{"compound": "CdAlSbSe", "space_group": "R3m", "method": "GGA-PBEsol", "calculated max. energy gap near EF [eV]": 0.398, "calculated E_gap (HOMO-LUMO) [eV]": 0.398}
{"compound": "NiCo₂Ta", "system": "film, in (100) orientation,, about 9 Å thick, with iridium in place of the outermost cobalt", "method": "HISS", "density of states within about 0.2 eV of the Fermi energy [states/eV per atom]": 0.320, "spin polarization P close to the Fermi level [%]": -5.22, "largest single-site spin moment (m_max) [μ_B]": 2.086}
{"compound": "strontium tin oxide", "space_group": "C222₁", "system": "neutral strontium monovacancy (5-fold site), periodic cell with 40 atoms", "method": "r²SCAN", "calculated max. energy gap near EF [eV]": 1.349, "calculated E_gap (HOMO-LUMO) [eV]": 0.726, "expt.": "undoped SrSnO3 (orthorhombic, Pnma): optical gap = 3.88 eV (powder, UV-Vis reflectance)"}
{"compound": "Zr3Ti3GaSb2", "space_group": "P-62m", "system": "Hf substituting for Ti, 11.1% Hf", "method": "r²SCAN", "a-axis lattice constant [Å]": 7.283, "c-axis lattice parameter [Å]": 3.935, "mean dopant–neighbour distance over the 12 closest atoms [Å]": 3.048, "relative change in mean atomic volume [%]": 0.970}
{"compound": "β-zinc molybdenum oxide", "system": "rhodium on the molybdenum site, site fraction 1/4", "method": "BLYP", "calculated E_gap (HOMO-LUMO) [eV]": 0.360}
{"compound": "Co₃IrRu", "system": "film, in (010) orientation,, with a thickness of about 7 Å, orientation given in the ordered crystal's own axes", "method": "r²SCAN", "net spin moment [Bohr magnetons per atom]": 1.58}
{"compound": "Hf2TiCN2", "space_group": "P-3m1", "method": "GGA-PBEsol", "density of states within about 0.4 eV of the Fermi energy [states/eV per atom]": 0.326}
{"compound": "AlAg₃(001) surface", "space_group": "C2/c", "system": "slab thickness = 9.4 Å", "method": "DFT-LDA", "remark": "doubtful", "density of states within about 0.2 eV of the Fermi energy [states/eV per atom]": 0.346}
{"compound": "CuZrHfSi₄(001) surface", "space_group": "Cmcm", "system": "slab thickness = 9.1 Å", "method": "GGA-PBEsol", "surface formation energy [J/m²]": 2.03}
{"compound": "V5Al3", "space_group": "I-4m2", "method": "HSE", "calculated bandgap energy [eV]": 0.00}
{"compound": "TlHgCl(100) surface", "space_group": "P4/nmm", "system": "slab thickness = 4.4 Å", "method": "GGA-PBEsol", "electron affinity (EA) [eV]": 3.20}
{"compound": "Rh₂CoFe₅", "space_group": "I4/mmm", "method": "PET-OMat-S (machine-learned potential)", "S-wave velocity of the polycrystalline material [km s⁻¹]": 2.901, "elastic Debye temperature θD [K]": 415.1}